Computed values

r²SCAN+rVV10 run on pristine cobalt (0001) substrate, C atom (in CH3; bonded to 3 H, and to 3 Co of the surface; one of 2 alike) of reacted AlMe3 (split into CH3Al (on Co) and 2 × CH3 (on Co)), coverage 1.19 × 10¹⁴ cm⁻² (remark: other products may be lower) finished: bond distance R(C–H) = 1.11 angstrom, length of the shortest bond from carbon to surface cobalt = 2.16 angstrom, max. C-Co bond length (adsorbate-substrate) = 2.17 angstrom, height h above the top non-H atom of the adsorbate-free slab = 1.7 angstrom